Computed values

| crystal | symmetry | case | method | remark | result | measured |
|---|---|---|---|---|---|---|
| Pb₄SnSe₅ | I4/mmm | - | PBEsol | - | formation energy per atom -0.52 eV/atom | - |
| BeZnS₂ | R3m | (112̄0) slab, film thickness 9.0 Å | PBE | - | ionisation energy 6.17 eV | - |
| ZnPb | Pm3̄m | - | WC | - | atomic volume 23.0 Å^3/atom | - |
| ordered SrHf₀.₅Zr₀.₅O₃ | P4/mbm | - | PBEsol | - | atomic volume 13.6 Å^3/atom | - |
| TiTaNbAl₉ | Fmm2 | neutral vacancy on the aluminum sublattice (V(Al)) (next to 8 Al, 2 Ta and 2 Ti), 36-atom cell, chemical potentials of the pure elements | r2SCAN | - | formation energy E_f 2.81 eV | - |
| ordered Mg₃As₀.₅P₁.₅ | R3̄m | - | PW91 | - | formation energy per atom -0.53 eV/atom | - |
| ordered Sn₀.₅Si₀.₅O₂ | C2 | - | SevenNet-0 (machine-learned potential) | - | Hill-averaged shear modulus G_H 18.52 GPa; isotropic Young's modulus in the Voigt–Reuss–Hill (VRH) scheme 46.34 GPa; max. Γ phonon freq. (computed cell) 1011 cm^-1; VRH Poisson's ratio 0.251; longitudinal wave speed c_L in a polycrystal 4.301 km s⁻¹; polycrystalline transverse sound velocity 2.479 km s⁻¹ | - |
| φ-AgIn2 | I4/mcm | (101) surface, 13.4 Å film | r2SCAN | - | workfunction 4.10 eV | - |
| C11b WSi₂ | - | (001) slab, film thickness 11.7 Å | PBEsol | - | mean nearest-neighbour distance 2.556 Å; extent of the slab's atomic coordinates along the surface normal 10.27 Å; shortest interatomic distance d_min 2.526 Å | - |
| anatase HfO₂ | - | (110) slab, film thickness 4.2 Å | HSE06@PBE | - | E_vac − E_CBM 2.07 eV | HfO2 (phase not stated): electron affinity 2.7 eV |
| Ge₂Sb₂Se₂Te₃ | Cm | - | PBEsol | - | lattice constant a 13.15 Å; unit-cell parameter b 5.832 Å; unit-cell parameter c 9.321 Å; D_calc 6.072 g cm⁻³; mean nearest-neighbour distance 2.752 Å; ∠(a, c) of the conventional cell 134.7 degrees | - |
| ordered Cd₀.₅Hg₀.₅Te | P3m1 | - | Stillinger-Weber (force field) | - | atomic volume 33.8 Å^3/atom | - |
| PtPdTe₂Se₂ | Pm | iodine replacing tellurium (I(Te)) (next to 2 Pd and 1 Pt), 1/8 substitution | PBE | - | average DOS within approximately ±0.4 eV of the Fermi level 0.399 states/eV per atom | - |
| perovskite BaZrS3 | Pnma | (100) surface, 10.6 Å film | PBEsol | - | ionisation energy 5.84 eV | - |
| In2PAs | I-42d | - | PBEsol | - | lowest zone-center optical phonon frequency (negative if imaginary) 54.97 cm^-1 | - |
| Mo₂AlN₃ | R32 | - | PBE | - | formation energy per atom -0.68 eV/atom | - |
| AlB2-type YB₂ | P6/mmm | neutral hydrogen interstitial (Hᵢ), 24-atom simulation cell | r2SCAN+rVV10 | - | average DOS within approximately ±0.4 eV of the Fermi level 0.261 states/eV per atom | - |
| TiMoS2Se2 | P3m1 | neutral Mo interstitial, 24-atom cell, from the pure elements | r2SCAN | doubtful: it includes the strain energy of another functional's geometry | formation energy E_f -0.79 eV | - |
| HfTiSi2Ge2 | P2 | - | PET-OMat-S (machine-learned potential) | - | Debye temperature from elastic constants 440.4 K | - |
| MgZn₂Se₃ | Imm2 | (010) slab, film thickness 6.1 Å | r2SCAN | - | ionisation energy 6.39 eV | - |
| HfSSe | P2₁/m | ultrathin sheet, 2L | SevenNet-0+D3(BJ) (machine-learned potential) | - | cleavage energy E_cl 0.43 J m-2 | - |
| Bi4S3Te3 | C2/m | sheet, 2 layers | HSE06 | - | ionisation energy 5.34 eV | - |
| In2SeS | R3m | neutral In vacancy (next to 1 In and 3 Se), 28-atom cell, from the pure elements | PBE+D3(BJ) | - | formation energy E_f 2.55 eV | - |
| ordered Cd₀.₇₅Hg₀.₂₅S | P4̄3m | - | PBEsol | - | D_calc 5.534 g cm⁻³; mean nearest-neighbour distance 2.529 Å; lattice constant a 5.847 Å; mean nearest-neighbour (NN) distance of mercury for a coordination number of 4 2.549 Å; mean nearest-neighbour (NN) distance of cadmium for a coordination number of 4 2.526 Å | - |
| ordered InSb₀.₇₅As₀.₂₅ | P4̄3m | selenium replacing arsenic (Se(As)), 1/4 substitution | PBE | - | computed E_LUMO − E_HOMO 0.000 eV | - |
| CaMg₂WO₆ | P2₁/c | - | r2SCAN | - | D_calc 5.305 g cm⁻³; mean nearest-neighbour distance 1.971 Å; lattice constant a 5.344 Å; unit-cell parameter b 5.486 Å; unit-cell parameter c 9.501 Å; ∠(a, c) of the conventional cell 124.1 degrees | - |
| Zr₂CSe | R3̄m | - | PBE | doubtful | average DOS within approximately ±0.4 eV of the Fermi level 0.312 states/eV per atom | - |
| FeB-type TiSi | Pnma | (100) surface, 13.1 Å film | BLYP | - | average DOS within approximately ±0.2 eV of the Fermi level 0.564 states/eV per atom | - |
| NiO | I4/mmm | antimony replacing nickel (Sb(Ni)), 1/16 substitution | rev-vdW-DF2 | not the ground state | lattice constant a 2.996 Å; unit-cell parameter c 4.237 Å; mean distance between the dopant and its 6 nearest neighbours 2.073 Å; lattice volume change on a per-atom basis 5.792 % | - |
| MgZnSiO4 | Imma | - | PBEsol+D3(BJ) | doubtful: it includes the strain energy of another functional's geometry | formation energy per atom -2.44 eV/atom | - |
| InGa₂Al₃N₆ | P3m1 | cadmium replacing gallium (Cd(Ga)) (site 1 of 2), 1/6 substitution | PBEsol | doubtful | net spin magnetisation per cell 0.247 μB; largest on-site spin moment 0.044 μB | - |
| Li₂AuP | P6₃/mmc | - | PET-OMat-S (machine-learned potential) | - | bulk modulus 60 GPa | - |